Simulation summary

- niobium-tin [Pm-3m], biaxial ε_∥ = -0.5%, (111) plane: r²SCAN average DOS within approximately ±0.2 eV of the Fermi level 0.942 states/eV per atom, total energy per atom referenced to zero strain 1.043 meV per atom, ⟨σ_∥⟩ (tension positive) -1.516 GPa
- ScAgV2O6 [I-42m]: PBE average DOS within approximately ±0.2 eV of the Fermi level 0.372 states/eV per atom, spin polarization near E_F 95.19 %, maximum atom-resolved spin moment 0.996 μB
- Ta2Nb3C5 [Immm], -0.75% [100] uniaxial strain: revPBE average DOS within approximately ±0.2 eV of the Fermi level 0.342 states/eV per atom, total energy per atom referenced to zero strain 0.969 meV per atom, uniaxial stress σ (positive in tension) -3.767 GPa
- TlCuTiN2 [P-4m2]: PBEsol average DOS within approximately ±0.2 eV of the Fermi level 0.208 states/eV per atom
- CdHfBi2 [R-3m], in the unit cell of CdTiBi2: LDA average DOS within approximately ±0.2 eV of the Fermi level 0.701 states/eV per atom, Fermi-surface average of v_F 5.239 10⁵ m/s
- ZrNb2TiSi4 [Pmm2]: MS2 (remark: doubtful) average DOS within approximately ±0.2 eV of the Fermi level 0.515 states/eV per atom
- LaBiFe2O6 [R32], P = 5 GPa: RPBE average DOS within approximately ±0.2 eV of the Fermi level 0.489 states/eV per atom, spin polarization near E_F -64.83 %, maximum atom-resolved spin moment 2.711 μB
- nickel antimonide [F-43m]: LDA average DOS within approximately ±0.2 eV of the Fermi level 0.776 states/eV per atom, Fermi-surface average of v_F 7.240 10⁵ m/s, energy relative to the P63/mmc phase 553.0 meV per atom
- Ag2AuIn3Sn2 [Pm]: PBE average DOS within approximately ±0.2 eV of the Fermi level 0.352 states/eV per atom
- B2 ScRu, -3.6% [001] uniaxial strain: r²SCAN average DOS within approximately ±0.2 eV of the Fermi level 0.828 states/eV per atom, Fermi-surface average of v_F 5.590 10⁵ m/s
- LiTaRu2 [Fm-3m], in the unit cell of LiWRu2: PBE average DOS within approximately ±0.2 eV of the Fermi level 0.798 states/eV per atom, Fermi-surface average of v_F 4.005 10⁵ m/s, G_VRH 73.88 GPa, Hill-averaged Young's modulus 199.7 GPa, C11 327.9 GPa, C12 172.0 GPa
- Hg2PbSnS4 [Cmmm]: PBEsol average DOS within approximately ±0.2 eV of the Fermi level 0.244 states/eV per atom
- InNbCSn [P3m1], P = 0.5 GPa: PBE average DOS within approximately ±0.2 eV of the Fermi level 0.476 states/eV per atom, Fermi-surface average of v_F 3.557 10⁵ m/s
- MoReSe4 [R3m], in the unit cell of MoReS4: rev-vdW-DF2 average DOS within approximately ±0.2 eV of the Fermi level 0.452 states/eV per atom
- In2AlP2Sb [P3m1], in the unit cell of In2AlAs2Sb: PBEsol (remark: doubtful) average DOS within approximately ±0.2 eV of the Fermi level 0.057 states/eV per atom
- Cu2PbSnS5 [P3m1]: LDA average DOS within approximately ±0.2 eV of the Fermi level 0.632 states/eV per atom